Relaxed structures from a DFT study of an O vacancy near the interface of amorphous HfO2 on amorphous Al2O3

They can include metastable forms and reference structures, such as a clean host or a free molecule. Learned potentials proposed many of the starting structures, and made any amorphous part.

A periodic cell (Al104Hf80O315, charge +2), relaxed in HSE06:
499
Lattice="11 11 0 -11 11 0 0 0 23.3476" pbc="T T T"
Al -3.227 16.707 0.041
O 0.751 4.544 0.132
Al 3.268 7.278 0.099
Al 3.321 18.16 0.054
Hf -0.009 6.613 0.205
O 0.761 15.532 0.173
Hf 0.023 17.555 0.28
Hf 1.194 20.477 0.325
Hf 1.154 9.576 0.423
O -8.715 11.222 0.406
Hf 4.708 13.305 0.441
O -1.294 3.014 0.475
Hf -6.178 13.216 0.498
O -1.297 14.077 0.541
O 3.756 16.452 0.55
O 3.724 5.591 0.606
O -3.827 7.304 0.555
O 2.395 11.211 0.588
O 7.044 7.217 0.667
Hf -2.789 12.82 0.805
Hf 8.156 12.809 0.757
Hf -6.451 9.958 1.048
Hf 4.488 10.054 1.049
O -0.923 8.291 1.141
Hf 7.999 8.925 1.067
Hf -2.92 8.98 1.107
O -1.037 19.179 1.15
O 1.691 7.691 1.236
O 1.687 18.628 1.232
O -6.577 7.789 1.381
O 4.385 7.92 1.403
O 8.573 10.962 1.411
O -2.401 10.981 1.477
O 0.983 1.984 1.616
O -3.554 5.019 1.598
O -3.529 15.971 1.638
O 1.002 12.985 1.705
O 6.307 9.854 1.799
Hf -5.66 5.79 1.891
Hf 5.374 5.825 1.862
O -4.681 9.783 1.898
O -0.839 5.656 1.987
O -6.679 12.003 1.962
O 4.415 12.13 2.005
O -5.955 14.728 1.97
O 5.061 14.735 1.965
O -0.814 16.63 2.019
Hf 0.027 3.797 2.101
Hf 0.083 14.795 2.19
O 0.737 20.979 2.265
O 0.834 9.956 2.391
O -4.043 12.72 2.499
O 7.056 12.763 2.545
O -7.739 9.871 2.585
Hf -8.685 11.731 2.699
O 3.409 9.959 2.769
Hf 2.354 11.761 2.781
O 1.65 4.372 2.958
Hf -0.309 8.338 3.136
O 8.449 9.08 3.143
O 1.637 15.459 3.112
Hf 2.871 18.947 3.147
Hf -0.399 19.471 3.123
Hf 2.923 8.001 3.156
O -2.517 9.043 3.176
Hf -2.555 5.287 3.346
O 3.911 6.273 3.331
Hf -3.619 10.926 3.427
Hf 7.406 10.927 3.367
Hf -2.543 16.293 3.383
O 3.891 17.237 3.357
O -1.436 3.511 3.527
O -4.396 6.472 3.512
O -1.457 14.498 3.547
O -4.422 17.475 3.497
O 1.199 7.173 3.725
Hf -5.663 13.647 3.716
Hf 5.34 13.602 3.668
O 1.096 18.326 3.83
O -7.493 12.828 4.084
O 3.496 12.87 4.123
O -1.547 18.029 4.136
O -1.517 6.973 4.156
O -3.885 3.946 4.324
O -3.924 14.933 4.343
O -1.949 11.553 4.416
O 9.024 11.58 4.432
O -9.699 11.838 4.422
Hf 2.581 5.064 4.494
O 1.312 11.846 4.478
O 6.336 9.74 4.629
O 4.599 15.225 4.593
O -6.485 15.273 4.593
Hf -3.452 7.945 4.737
Hf 7.524 7.976 4.723
Hf 2.704 16.029 4.657
O -4.57 9.718 4.78
O -7.662 8.465 4.984
O -0.166 9.121 4.979
O -4.428 12.451 5.005
Hf -2.554 13.477 5.043
O -0.254 20.192 5.01
O 3.276 8.32 5.11
O 6.537 12.514 5.094
Hf 8.453 13.504 5.053
Hf -0.191 11.069 5.476
Hf 10.806 11.137 5.503
Hf -5.185 16.584 5.515
O 1.932 3.484 5.561
Hf -5.138 5.549 5.556
O -3.106 5.99 5.631
O 1.895 14.471 5.604
O -3.13 17.004 5.553
O -5.144 7.537 5.898
O 5.83 7.574 5.88
O 1.505 6.035 6.013
Hf 4.721 9.321 6.003
Hf -0.17 18.199 5.983
Hf -0.356 7.19 6.089
Hf -6.268 9.247 6.085
O -6.747 11.204 6.057
O 4.207 11.266 6.077
Hf -8.301 12.583 6.056
Hf 2.65 12.595 6.091
O -0.65 13.023 6.138
O -0.739 16.115 6.071
O 1.568 17.05 6.101
O -0.671 2.059 6.176
O -0.769 5.128 6.181
O -2.352 8.583 6.242
O 8.498 8.69 6.233
O 3.993 16.611 6.679
O 4.089 5.63 6.824
O -9.54 11.015 6.809
O 1.456 10.979 6.833
O -6.536 13.711 6.762
O 4.354 13.762 6.811
O -2.764 3.212 6.885
O -2.742 14.19 6.864
Hf 0.798 4.148 7.112
Hf 0.737 15.134 7.107
Hf 5.692 12.258 7.23
O 0.973 8.198 7.338
Hf -5.325 12.158 7.307
O -4.486 15.983 7.326
Hf -2.417 16.19 7.332
O 1.099 19.22 7.319
O -4.539 5.027 7.419
O -1.028 10.614 7.416
O 9.959 10.643 7.443
O -3.214 11.801 7.424
Hf -2.448 5.139 7.456
Hf 2.714 7.039 7.469
O 7.779 11.88 7.525
Hf -2.988 9.813 7.608
Hf 7.977 9.889 7.629
O 5.945 10.152 7.63
O -5.02 10.069 7.722
O -1.236 17.978 7.742
O 1.738 2.425 7.832
O 3.72 8.863 7.772
O 1.646 13.402 7.849
Hf 2.702 17.956 7.784
O -1.317 6.956 7.872
O -7.18 8.686 7.917
Hf -1.5 12.752 8.012
Hf -1.502 1.83 8.095
Hf -6.041 15.095 8.188
Hf 4.822 15.178 8.225
O 1.764 5.317 8.42
Hf 0.738 9.952 8.397
Hf 0.717 20.953 8.367
O -0.832 3.829 8.481
O -0.91 14.812 8.457
O 1.644 16.289 8.475
O -7.027 11.769 8.61
O 4.066 11.918 8.761
O 6.04 13.599 8.781
O -4.965 13.497 8.87
O -2.68 16.644 9.338
O 4.255 16.917 9.306
O 0.053 0.864 9.379
O 3.155 6.992 9.436
O 8.415 9.214 9.399
O -2.476 9.266 9.413
Hf 4.293 10.027 9.435
O 0.037 11.809 9.386
O -2.637 5.555 9.491
Hf -6.657 10.005 9.525
O -7.37 14.332 9.532
O 3.489 14.415 9.559
O -8.834 10.374 9.747
O 2.168 10.494 9.716
Hf -8.734 12.706 9.692
Hf 2.158 12.735 9.715
Hf -1.536 18.33 9.806
Hf -1.481 7.313 9.89
O -2.13 13.014 9.888
O 0.081 19.623 9.882
O -2.141 2.174 9.99
O 5.002 5.38 10.001
O 0.264 8.516 10.002
O 5.768 8.606 9.999
O 2.372 18.252 9.958
O -5.171 8.527 10.084
Hf 2.753 5.039 10.205
Hf 2.49 16.097 10.305
O -5.077 11.073 10.449
Hf -1.866 15.005 10.353
Hf -1.627 4.084 10.542
O 5.885 11.044 10.462
O 1.399 3.624 10.55
O 1.27 14.551 10.559
Hf 5.359 13.058 10.66
Hf -6.433 7.194 10.902
Hf 4.558 7.314 10.884
Hf -5.413 13.087 10.939
O -3.766 14.758 10.928
O -0.667 16.815 10.937
O -0.544 5.894 11.036
O 5.469 15.02 10.997
Hf -3.703 9.655 11.08
Hf 7.275 9.66 11.088
O 3.492 9.037 11.216
O -7.295 12.353 11.236
Hf -0.777 0.925 11.301
O -7.355 8.985 11.288
Hf -0.871 11.962 11.279
O 3.55 12.493 11.299
Hf 1.517 19.91 11.377
O -2.566 7.867 11.489
Al -4.908 15.91 11.537
O -2.547 18.865 11.503
Hf 1.429 9.032 11.611
O 1.27 1.399 11.683
O -2.713 11.272 11.811
O 8.291 11.278 11.755
O 1.121 12.398 11.769
O 3.034 6.191 11.882
O 6.148 6.633 11.935
O -0.922 13.978 11.894
O -0.707 2.892 11.971
O 3.278 16.932 12.04
O -2.888 4.412 12.064
O -4.864 6.518 12.094
O -0.133 10.152 12.148
O -6.218 14.798 12.087
O -0.057 21.112 12.054
Al 1.013 3.227 12.209
Al -4.608 4.754 12.191
Al 0.841 14.2 12.217
O 6.365 13.006 12.598
Al -0.283 17.145 12.633
O 1.049 18.373 12.728
Al -0.267 6.198 12.765
Al -8.252 12.155 12.75
Al 2.659 12.202 12.803
O -4.618 12.791 12.786
O 0.988 7.49 12.895
Al -3.503 18.255 12.92
Al -3.479 7.322 12.952
O -4.106 9.078 12.986
O 6.852 9.058 12.996
O 0.786 4.811 13.123
O 0.719 15.771 13.087
O -8.946 10.36 13.205
O 2.032 10.417 13.301
Al 8.031 12.328 13.259
O 2.274 2.862 13.436
Al -2.964 12.296 13.352
O 2.182 13.875 13.431
O -4.265 15.74 13.392
O -1.956 17.076 13.396
O -1.944 6.257 13.551
Al 2.628 6.574 13.59
O 9.85 11.833 13.565
O -1.144 11.935 13.598
Al 2.659 17.558 13.608
O -6.843 11.532 13.72
O 4.163 11.589 13.663
Al -5.906 15.244 13.789
Al 0.286 21.674 13.833
Al 0.246 10.759 13.904
O -4.474 4.541 13.951
Al -2.684 4.526 13.99
O -7.528 8.112 14.011
O 3.494 8.138 14.029
Al 5.569 12.507 14.101
O -2.403 2.793 14.23
O 4.314 5.762 14.154
O -2.424 13.867 14.24
Al -2.742 15.582 14.15
Al -7.527 9.924 14.264
Al 3.547 9.969 14.311
Al -5.422 12.284 14.393
O 6.975 11.438 14.487
O -3.876 11.341 14.602
O 4.319 16.791 14.567
Al 1.517 4.058 14.714
O 6.748 7.231 14.7
O -4.267 7.337 14.742
Al -4.18 9.579 14.682
Al 6.759 9.671 14.655
Al 1.511 15.087 14.691
O 0.821 1.159 14.926
Al -0.81 2.109 14.876
Al 4.877 7.296 14.919
Al -0.831 13.185 14.926
Al -6.154 7.466 15.028
O 0.794 12.213 14.992
O -5.728 13.983 15.014
O 1.979 5.806 15.128
O 1.891 16.85 15.098
O -0.304 9.696 15.202
Al 5.312 15.511 15.194
O -0.309 20.63 15.156
O -0.213 3.811 15.306
O -5.879 9.44 15.259
O 5.114 9.47 15.311
O 5.175 13.672 15.438
O -0.205 14.865 15.355
O -2.823 9.137 15.719
O 8.11 9.122 15.691
O -2.62 5.191 15.806
O -8.097 10.662 15.79
O 3.046 10.821 15.809
O -2.621 16.259 15.823
Al -2.843 7.284 15.931
Al -2.858 18.284 15.9
O 2.338 3.149 16.036
O 2.373 14.214 16.018
Al -8.833 12.287 16.057
Al 2.17 12.362 16.063
O -1.065 7.079 16.196
O -1.057 18.102 16.183
Al 9.254 10.381 16.341
O 9.558 12.175 16.252
O -1.5 12.279 16.285
Al -0.814 5.165 16.419
Al -1.789 10.465 16.352
O -5.79 11.913 16.443
Al -0.692 16.267 16.425
Al -0.025 8.487 16.48
Al 0.045 19.487 16.465
O 4.38 6.991 16.596
O -6.735 7.366 16.719
Al -5.522 13.599 16.738
Al 2.318 17.299 16.816
Al 2.202 6.22 16.858
Al -6.651 10.364 16.86
O 5.836 15.854 16.885
Al 4.28 10.249 17.009
O 1.573 7.927 17.143
O 1.613 18.966 17.135
Al 5.477 13.278 17.211
O -3.826 14.116 17.168
Al -3.396 4.575 17.312
O 0.636 5.509 17.354
O 7.202 13.775 17.367
O 0.746 16.561 17.391
O -3.712 7.193 17.503
O 5.345 11.579 17.547
Al 8.492 12.609 17.545
Al -2.663 12.769 17.482
Al -3.173 15.838 17.47
O -3.728 17.851 17.482
O -0.722 9.76 17.613
O 7.973 10.939 17.61
O -3.106 11.078 17.603
O -0.649 20.722 17.602
Al 2.548 3.345 17.806
Al 5.531 7.455 17.812
Al -5.425 7.722 17.831
O -8.387 12.516 17.765
O 2.54 12.559 17.755
Al 2.566 14.402 17.795
O -1.479 4.304 17.899
O 3.205 16.183 17.916
O 5.409 9.169 17.954
O -5.426 9.496 17.953
O -6.448 14.366 17.968
O -1.422 15.534 17.972
O 3.008 5.196 18.117
O -7.931 10.096 18.235
O 2.891 10.063 18.216
O 4.42 14.157 18.421
Al 4.93 16.001 18.457
Al 6.665 10.296 18.577
Al 2.023 8.664 18.698
Al 2.14 19.707 18.663
Al -4.035 10.207 18.767
O 1.085 3.493 18.879
Al 4.573 4.866 18.853
O 1.165 14.541 18.936
Al 0.118 5.033 19.019
O -3.439 5.071 19.038
Al 0.194 16.045 19.046
O -1.873 1.991 19.116
O -2.043 13.151 19.057
O 5.257 6.444 19.218
O -5.674 6.635 19.179
Al -3.063 6.903 19.244
Al -0.337 10.43 19.203
O -3.431 16.092 19.216
Al -0.31 21.386 19.214
Al -8.281 11.523 19.294
Al 2.668 11.523 19.254
O -1.34 6.786 19.429
O 7.461 8.826 19.408
Al -3.067 17.982 19.378
O -3.307 8.824 19.535
O 0.833 11.676 19.538
Al -2.207 3.79 19.552
O -10.124 11.633 19.559
O -1.361 17.984 19.606
O 0.686 20.006 19.65
O 0.569 8.995 19.651
Al -2.195 14.862 19.682
O 1.023 6.288 19.972
O 2.984 7.965 19.973
O 1.067 17.271 20.014
O 3.031 18.936 19.956
O -4.314 11.428 20.08
O 6.65 11.384 20.085
Al 0.96 2.319 20.171
O -8.246 13.093 20.239
Al 1.006 13.334 20.222
O -1.584 10.858 20.345
O 2.743 13.015 20.29
O 5.315 15.473 20.271
Al -0.135 7.553 20.399
O 9.418 10.713 20.363
Al 3.958 14.242 20.399
O -0.752 4.167 20.526
O 3.729 10.675 20.542
Al 8.213 12.233 20.482
Al -2.776 12.31 20.517
O -5.907 15.349 20.508
Al -0.013 18.608 20.476
O -7.254 10.677 20.619
O -0.709 15.206 20.561
Al 2.553 6.41 20.835
O 7.785 14.001 20.799
Al 2.659 17.337 20.809
O -3.162 14.057 20.933
Al -5.306 6.108 20.997
O -3.738 6.944 20.995
O -3.851 18.029 21.037
Al 5.643 6.094 21.101
Al 7.139 8.778 21.144
O 2.949 15.557 21.136
O 2.737 4.665 21.173
Al -3.743 8.671 21.242
Al -7.044 8.894 21.165
Al 3.904 8.938 21.176
Al -7.306 14.172 21.175
Al -5.691 11.26 21.292
Al 5.239 11.325 21.262
O -5.338 9.344 21.45
O 5.048 13.27 21.424
O 5.582 9.411 21.547
O -5.881 13.135 21.51
Al 6.376 14.502 21.626
O -6.7 6.978 21.731
Al -4.635 14.465 21.683
O 4.251 7.013 21.753
O 0.5 2.398 21.913
O 0.499 13.434 21.935
O -0.113 8.043 22.1
Al -1.472 10.642 22.097
Al 9.438 10.562 22.103
O 0.085 19.134 22.194
Al -0.615 3.887 22.336
O -2.525 12.029 22.295
O 8.429 11.985 22.255
O -4.627 5.101 22.409
O 8.286 9.27 22.405
O -2.638 9.352 22.432
Al -0.611 14.876 22.392
O -4.603 16.092 22.436
O 1.884 6.497 22.507
O 1.936 17.383 22.47
O -1.578 5.497 22.72
O -1.572 16.536 22.737
O -7.855 8.963 22.833
O 3.075 9.04 22.824
O 0.057 10.953 22.859
Al 2.505 15.59 22.916
O -0.069 21.899 22.911
Al 2.49 4.736 22.989
O 5.136 11.414 23.039
O -7.778 14.072 22.984
O -5.722 11.291 23.081
O 2.839 13.83 23.247
Al 0.956 1.353 23.293
Al -3.244 5.738 23.327
Al 1.373 12.62 23.319
O 6.627 13.741 23.276
O -4.325 13.75 23.328

A periodic cell (Al104Hf80O315, charge +1, net moment 1 μB), relaxed in HSE06:
499
Lattice="11 11 0 -11 11 0 0 0 23.3476" pbc="T T T"
Al 3.32 18.168 0.05
O 0.773 4.551 0.141
Al 3.276 7.282 0.078
Hf 0.016 6.614 0.222
O 0.769 15.544 0.17
Hf 0.022 17.564 0.282
Hf 1.208 20.482 0.316
Hf 1.163 9.563 0.39
O -8.7 11.225 0.404
Hf -6.129 13.25 0.445
Hf 4.713 13.308 0.448
O -1.288 3.026 0.484
O -3.825 7.327 0.538
O -1.282 14.091 0.52
O 3.725 5.601 0.602
O 7.022 7.241 0.648
O 2.409 11.202 0.593
O 3.749 16.461 0.559
Hf -2.771 12.821 0.743
Hf 8.167 12.816 0.784
Hf -6.453 9.977 1.013
O -0.928 8.286 1.145
Hf 7.988 8.934 1.091
Hf -2.921 9 1.091
Hf 4.472 10.059 1.058
O 1.727 7.697 1.207
O 1.713 18.637 1.205
O -1.055 19.17 1.171
O -6.573 7.801 1.377
O 4.379 7.924 1.409
O -2.372 10.989 1.454
O 8.563 10.966 1.452
O 0.996 1.997 1.613
O -3.563 5.052 1.598
O -3.518 16.004 1.588
O 1.006 12.983 1.695
Hf 5.378 5.845 1.835
O 6.288 9.865 1.828
Hf -5.676 5.803 1.9
O -4.683 9.81 1.863
O -5.929 14.763 1.922
O -0.848 5.649 1.99
O -6.68 12.085 1.954
O 4.401 12.134 2.015
O 5.054 14.745 1.973
O -0.811 16.631 2.015
Hf 0.041 3.811 2.115
Hf 0.086 14.794 2.17
O 0.752 20.958 2.267
O 0.819 9.986 2.359
O -4.087 12.706 2.354
O -7.714 9.906 2.559
O 7.054 12.775 2.576
Hf -8.684 11.745 2.696
O 3.401 9.945 2.805
Hf 2.334 11.75 2.781
O 1.659 4.402 2.971
Hf -0.36 8.438 3.147
O 1.637 15.464 3.097
Hf 2.863 18.988 3.135
Hf -0.409 19.479 3.14
Hf 2.903 7.985 3.158
O -2.553 9.072 3.174
O 8.412 9.073 3.173
Hf -2.563 5.308 3.336
Hf -2.551 16.298 3.331
O 3.926 6.269 3.361
Hf 7.37 10.925 3.397
Hf -3.631 10.968 3.393
O 3.878 17.277 3.386
O -1.45 3.523 3.526
O -4.418 6.486 3.518
O -1.457 14.505 3.523
O -4.412 17.473 3.483
Hf -5.684 13.585 3.611
O 1.138 7.276 3.657
Hf 5.31 13.615 3.678
O 1.095 18.336 3.776
O -7.504 12.785 4.106
O 3.478 12.856 4.13
O -1.567 7.009 4.156
O -1.573 18.015 4.153
O -3.903 3.977 4.33
O -3.921 14.952 4.292
O -1.947 11.607 4.387
O -9.739 11.849 4.401
Hf 2.629 5.027 4.531
O 8.99 11.589 4.463
O 1.275 11.854 4.474
O -6.478 15.168 4.563
O 4.567 15.241 4.597
Hf 7.475 7.949 4.741
Hf -3.52 7.986 4.733
O 6.312 9.727 4.688
O -4.63 9.758 4.75
Hf 2.659 16.062 4.658
O -4.38 12.46 4.829
O -7.71 8.586 4.963
O -0.243 9.171 5.005
Hf -2.578 13.521 5.017
Hf 8.409 13.526 5.037
O -0.286 20.211 5.011
O 6.498 12.511 5.094
O 3.195 8.253 5.183
O 1.871 3.462 5.531
Hf -0.24 11.112 5.488
Hf 10.79 11.153 5.495
Hf -5.229 16.515 5.497
Hf -5.19 5.592 5.564
O 1.866 14.471 5.583
O -3.193 17.002 5.613
O -3.178 6.056 5.691
O 1.374 6.033 5.889
O 5.764 7.533 5.866
O -5.226 7.583 5.88
Hf 4.676 9.28 6.03
Hf -0.326 18.186 6.021
Hf -0.5 7.213 6.085
Hf -6.308 9.319 6.085
O 4.157 11.227 6.091
Hf -8.317 12.619 6.08
Hf 2.617 12.586 6.08
O -0.848 16.092 6.102
O 1.453 17.061 6.077
O -0.691 2.103 6.183
O -0.912 5.127 6.158
O -2.439 8.659 6.24
O -6.731 11.296 6.157
O -0.675 13.078 6.174
O 8.509 8.629 6.252
O 3.888 5.595 6.595
O 3.93 16.635 6.655
O -9.563 11.046 6.819
O 1.41 10.978 6.832
O 4.309 13.746 6.794
O -2.851 3.183 6.882
O -6.66 13.772 6.939
O -2.842 14.17 6.872
Hf 0.644 4.13 7.002
Hf 0.663 15.081 7.064
Hf 5.635 12.239 7.247
Hf 2.587 7.039 7.305
O 0.863 8.226 7.303
O -4.658 15.966 7.346
O 0.989 19.23 7.304
O -1.114 10.676 7.415
O 9.909 10.657 7.436
Hf -2.535 16.15 7.382
O -4.618 5.05 7.457
Hf -2.535 5.119 7.506
Hf -3.078 9.856 7.643
Hf 7.94 9.854 7.626
O 5.892 10.094 7.642
O -3.361 11.849 7.586
O 7.707 11.845 7.584
Hf -5.49 12.277 7.582
O 1.663 2.472 7.839
O 3.645 8.777 7.814
O -5.114 10.073 7.806
O 1.651 13.383 7.845
O -1.309 17.93 7.79
Hf 2.569 17.964 7.76
O -1.471 6.986 7.854
O -7.255 8.668 7.904
Hf -1.586 12.764 8.034
Hf -1.564 1.802 8.081
Hf 4.716 15.181 8.194
O 1.262 5.566 8.327
O -0.921 3.798 8.414
Hf 0.687 9.994 8.403
Hf -6.3 15.373 8.393
O 1.727 16.152 8.379
Hf 0.687 20.965 8.374
O -0.958 14.793 8.458
O -7.141 11.757 8.716
O 4.055 11.897 8.757
O 5.984 13.617 8.755
O 3.433 6.387 9.109
O -5.259 13.665 9.108
O 4.198 16.95 9.33
O 0.057 0.831 9.378
O 8.346 9.184 9.396
O -2.467 9.286 9.416
Hf 4.276 9.976 9.437
O 0.01 11.808 9.393
O -2.702 16.599 9.397
Hf -6.665 9.903 9.528
O 3.151 3.701 9.643
O -2.524 5.498 9.577
O 3.508 14.421 9.637
O 2.145 10.523 9.711
Hf -8.785 12.738 9.68
Hf 2.157 12.74 9.717
O -8.851 10.291 9.777
O 2.046 18.175 9.844
Hf -1.581 18.315 9.837
Hf -1.467 7.314 9.87
O -2.126 13.013 9.926
O -0.028 19.69 9.883
O -2.087 2.159 10.004
O 0.305 8.493 9.981
O 5.738 8.545 10.007
O -5.525 16.302 10.04
O -5.114 8.486 10.096
Hf 1.97 5.238 10.175
Hf 2.405 16.151 10.293
Hf -1.805 15.003 10.405
O 0.815 3.613 10.502
Hf -1.409 3.992 10.543
O -5.117 11.046 10.488
O 5.833 11.02 10.487
O 1.228 14.564 10.543
Hf 5.347 13.085 10.644
Hf 4.607 7.058 10.709
Hf -6.249 7.055 10.937
O -0.294 5.966 10.958
O 3.391 8.792 10.965
O 5.573 15.048 10.986
O -0.653 16.835 10.97
Hf 7.214 9.627 11.102
Hf -3.683 9.669 11.097
Hf -5.367 13.099 11.117
O -3.599 14.696 11.145
O -7.354 8.78 11.185
O -7.3 12.497 11.229
Hf -0.784 0.816 11.316
Hf -0.867 11.969 11.304
O 3.559 12.484 11.3
Hf 1.505 19.831 11.311
O -2.486 7.874 11.495
O -2.603 18.828 11.52
O 1.293 1.398 11.631
Hf 1.441 9.034 11.607
Al -4.755 15.895 11.639
O 2.953 6.185 11.738
O 8.28 11.24 11.74
O -2.718 11.286 11.841
O 1.141 12.405 11.769
O 6.077 6.647 12.033
O -0.885 13.962 11.95
O 3.291 16.979 11.993
O -0.795 2.692 12.147
O -2.688 4.4 12.094
O -4.704 6.454 12.095
O -0.129 10.159 12.14
O -0.03 21.063 12.083
Al 0.915 3.131 12.243
Al -4.419 4.675 12.175
Al 0.872 14.202 12.224
O -6.09 14.789 12.17
O 6.398 13.032 12.583
Al -8.229 12.165 12.737
Al -0.269 17.149 12.676
O 1.07 18.365 12.747
Al -0.23 6.224 12.754
Al 2.677 12.217 12.807
O 1.024 7.498 12.901
O -4.576 12.77 12.927
Al -3.383 7.318 12.974
O -4.061 9.057 12.989
O 6.858 9.07 13.024
Al -3.537 18.258 12.976
O 0.746 4.773 13.052
O 0.756 15.779 13.086
O -8.899 10.365 13.166
O 2.072 10.415 13.262
Al 8.06 12.303 13.265
O 2.252 2.863 13.396
Al -2.932 12.28 13.429
O 2.216 13.893 13.426
Al 2.685 6.589 13.523
O -4.21 15.804 13.494
O -1.919 17.082 13.456
O -1.871 6.285 13.558
O 9.804 11.694 13.642
O -1.123 11.918 13.621
Al 2.694 17.572 13.595
O -6.81 11.546 13.708
O 4.182 11.609 13.665
Al 0.315 21.617 13.85
O -4.365 4.538 13.944
Al 0.277 10.756 13.896
Al -5.849 15.272 13.865
Al -2.573 4.49 14.019
O -7.485 8.119 13.992
O 3.518 8.169 13.961
O 4.328 5.803 14.116
Al 5.593 12.531 14.086
Al -7.499 9.929 14.243
Al -2.685 15.583 14.228
O -2.395 2.743 14.287
Al 3.574 9.985 14.307
O -2.392 13.859 14.294
O 6.969 11.448 14.484
Al -5.404 12.256 14.502
O 4.392 16.802 14.513
Al 1.539 4.048 14.693
O -4.212 7.339 14.748
O 6.755 7.268 14.749
Al -4.132 9.546 14.699
Al 6.783 9.686 14.677
O -3.823 11.3 14.669
Al 1.524 15.103 14.7
O 0.845 1.141 14.869
Al -0.797 2.061 14.868
Al 4.883 7.351 14.901
Al -0.792 13.186 14.939
Al -6.116 7.473 15.019
O 0.843 12.218 14.958
O 2.002 5.799 15.052
O -5.707 13.995 15.077
O 1.957 16.85 15.09
O -5.845 9.435 15.242
O -0.247 9.679 15.186
Al 5.39 15.534 15.162
O -0.239 20.597 15.197
O -0.199 3.805 15.269
O 5.125 9.471 15.303
O 5.211 13.704 15.415
O -0.201 14.883 15.359
O -2.758 9.107 15.72
O 8.152 9.151 15.687
O -2.557 5.191 15.813
O -8.079 10.645 15.771
O 3.061 10.822 15.803
Al -2.783 7.268 15.942
O -2.645 16.256 15.904
O 2.359 3.119 16.004
Al -8.834 12.267 16.039
O 2.381 14.214 16.019
Al -2.85 18.312 15.954
Al 2.196 12.364 16.061
O -1.006 7.066 16.205
O -1.06 18.094 16.227
Al -1.739 10.446 16.349
O 9.643 12.175 16.305
O -1.418 12.251 16.297
Al -0.74 5.167 16.423
Al 9.3 10.385 16.358
O -5.784 11.895 16.416
Al 0.036 8.475 16.47
Al -0.755 16.242 16.496
Al 0.058 19.457 16.51
O 4.312 7.087 16.568
O -6.678 7.365 16.707
Al 2.321 6.22 16.798
Al -6.638 10.343 16.849
Al -5.501 13.583 16.803
Al 2.31 17.279 16.82
O 5.88 15.866 16.873
Al 4.304 10.259 17.01
O 1.623 7.918 17.124
Al 5.518 13.299 17.188
O -3.79 14.001 17.228
O 1.638 18.947 17.155
Al -3.352 4.59 17.316
O 0.738 5.492 17.321
O 7.248 13.791 17.352
O 0.75 16.544 17.375
O -3.663 7.176 17.505
O 5.365 11.603 17.516
Al -2.577 12.737 17.501
Al -3.468 15.85 17.476
O -3.716 17.983 17.526
O -0.659 9.746 17.6
O -3.039 11.046 17.606
O 7.999 10.954 17.612
Al 8.53 12.618 17.556
O -0.635 20.705 17.634
O -8.464 12.474 17.747
Al 2.608 3.317 17.791
Al 5.51 7.465 17.803
Al -5.375 7.718 17.823
O 2.563 12.56 17.753
Al 2.595 14.4 17.794
O -1.4 4.337 17.92
O -5.391 9.493 17.931
O 3.227 16.188 17.911
O 3.152 5.141 17.98
O 5.436 9.192 17.953
O -1.395 15.518 18.027
O -6.506 14.149 18.084
O -7.902 10.084 18.226
O 2.916 10.069 18.21
O 4.452 14.166 18.402
Al 4.955 16.007 18.441
Al 4.797 4.829 18.644
Al 6.697 10.306 18.593
Al 2.06 8.656 18.681
Al 2.17 19.703 18.67
Al -4.004 10.2 18.756
O 1.157 3.498 18.889
O 1.207 14.544 18.943
Al 0.203 5.025 18.994
O -3.389 5.072 19.043
Al 0.21 16.029 19.04
O -1.859 2.019 19.131
O -1.927 13.116 19.062
O 5.227 6.497 19.229
O -5.637 6.634 19.173
Al -0.295 10.424 19.191
O -3.388 16.15 19.247
Al -0.293 21.383 19.239
Al -3.031 6.907 19.261
Al -8.278 11.517 19.284
Al 2.696 11.523 19.253
Al -3.047 18.026 19.372
O -1.315 6.832 19.471
O -3.32 8.804 19.535
O 7.492 8.885 19.452
O 0.866 11.674 19.544
Al -2.152 3.814 19.572
O -10.119 11.633 19.584
Al -2.152 14.875 19.618
O -1.347 18.062 19.623
O 0.617 9 19.65
O 0.731 20.019 19.674
O 1.078 6.306 19.932
O 3.016 7.983 19.968
O 1.082 17.275 20
O 3.065 18.925 19.951
O -4.28 11.417 20.063
O 6.663 11.428 20.086
Al 0.993 2.324 20.18
Al 1.032 13.334 20.219
O -1.558 10.817 20.323
O 2.776 13.02 20.285
O -8.232 13.06 20.258
O 5.346 15.472 20.26
Al -0.076 7.564 20.412
O 9.437 10.741 20.385
Al 3.988 14.247 20.398
O -5.858 15.353 20.421
O -0.691 4.185 20.533
O 3.76 10.684 20.539
Al -2.733 12.305 20.481
Al 8.234 12.256 20.502
Al 0.015 18.62 20.486
O -7.226 10.663 20.597
O -0.687 15.215 20.566
Al 2.613 6.41 20.806
O -3.145 14.048 20.849
O 7.842 14.035 20.843
Al 2.673 17.333 20.801
Al -5.291 6.105 20.997
Al 5.647 6.1 21.03
O -3.719 6.935 21.013
O -3.839 18.047 21.043
Al -7.255 14.198 21.089
O 2.978 15.559 21.137
O 2.772 4.671 21.152
Al -3.731 8.666 21.248
Al 7.156 8.787 21.172
Al -7.018 8.893 21.158
Al 3.934 8.944 21.171
Al -5.672 11.274 21.265
Al 5.262 11.333 21.273
O 5.072 13.283 21.44
O -5.319 9.347 21.471
O -5.849 13.142 21.46
O 5.604 9.434 21.566
Al -4.609 14.487 21.597
Al 6.406 14.505 21.643
O -6.683 6.977 21.734
O 4.271 7.023 21.752
O 0.512 2.406 21.922
O 0.526 13.443 21.93
O -0.051 8.079 22.121
Al -1.438 10.631 22.07
Al 9.445 10.574 22.122
O 0.103 19.155 22.209
Al -0.596 3.895 22.344
O -2.481 12.027 22.253
O 8.425 11.988 22.282
O -4.626 5.103 22.419
O 8.301 9.282 22.436
O -2.611 9.353 22.422
Al -0.594 14.889 22.373
O -4.608 16.102 22.387
O 1.896 6.49 22.478
O 1.943 17.384 22.455
O -1.561 5.515 22.725
O -1.562 16.563 22.728
O -7.841 8.972 22.819
O 3.094 9.052 22.814
O 0.087 10.971 22.838
O -7.733 14.083 22.941
Al 2.512 15.593 22.912
O -0.066 21.914 22.936
Al 2.514 4.732 22.958
O -5.718 11.316 23.059
O 5.138 11.419 23.054
O -4.279 13.777 23.248
O 2.847 13.832 23.249
Al 0.976 1.362 23.292
Al -3.238 5.761 23.318
Al 1.379 12.609 23.309
O 6.638 13.747 23.302
Al -3.242 16.744 23.324
